Computed values

Compound & Functional & Remark & Hole barrier from the lower sheet into the upper [eV] \\
\hline
Ca(OH)$_{2}$/Mo$_{x}$W$_{1-x}$S$_{2}$ (x = 0.5) vdW heterojunction & r²SCAN+rVV10 with HSE06 band edges & this method failed a lab check: barrier for holes & 0.0764 \\
MgAl$_{2}$Se$_{4}$/WTeS vdW heterojunction & r²SCAN+rVV10 with HSE06 band edges & this method failed a lab check: barrier for holes & -0.643 \\
Ca(OH)$_{2}$/GaSe vdW heterojunction & r²SCAN+rVV10 with HSE06 band edges & this method failed a lab check: barrier for holes & -0.210 \\
MgBr$_{2}$/Mo$_{x}$W$_{1-x}$Te$_{2}$ (x = 0.75) vdW heterojunction & r²SCAN+rVV10 with HSE06 band edges & this method failed a lab check: barrier for holes & 3.11 \\
CdCl$_{2}$/CdI$_{2}$ vdW heterojunction & r²SCAN+rVV10 with HSE06 band edges & this method failed a lab check: barrier for holes & 2.29 \\
Mo$_{x}$W$_{1-x}$Te$_{2}$ (x = 0.75)/HfS$_{2}$ vdW heterojunction & r²SCAN+rVV10 with HSE06 band edges & unreliable, as it has next to no gap; this method failed a lab check: barrier for holes & -1.76 \\
InOCl/PtSTe vdW heterojunction & r²SCAN+rVV10 with HSE06 band edges & this method failed a lab check: barrier for holes & 3.68 \\
MgAl$_{2}$S$_{4}$/PtTeSe vdW heterojunction & r²SCAN+rVV10 with HSE06 band edges & this method failed a lab check: barrier for holes & 0.347 \\
Bi$_{2}$Te$_{2}$Se/PbI$_{2}$ vdW heterojunction & r²SCAN+rVV10 with HSE06 band edges & this method failed a lab check: barrier for holes & -1.16 \\
GaS/CdI$_{2}$ vdW heterojunction & r²SCAN+rVV10 with HSE06 band edges & this method failed a lab check: barrier for holes & 0.157 \\
MoSSe/MoTeS vdW heterojunction & r²SCAN+rVV10 with HSE06 band edges & this method failed a lab check: barrier for holes & -0.590 \\
MoSeS/InSe vdW heterojunction & r²SCAN+rVV10 with HSE06 band edges & this method failed a lab check: barrier for holes & -0.169 \\
HfSe$_{2}$/WTe$_{2}$ vdW heterojunction & r²SCAN+rVV10 with HSE06 band edges & unreliable, as it has next to no gap; this method failed a lab check: barrier for holes & 1.06 \\
MoSeS/WSSe vdW heterojunction & r²SCAN+rVV10 with HSE06 band edges & this method failed a lab check: barrier for holes & 1.04 \\
HfNCl on PtTe2 & r²SCAN+rVV10 with HSE06 band edges & this method failed a lab check: barrier for holes & 2.99 \\
InOBr/antimonene vdW heterojunction & r²SCAN+rVV10 with HSE06 band edges & this method failed a lab check: barrier for holes & 2.98 \\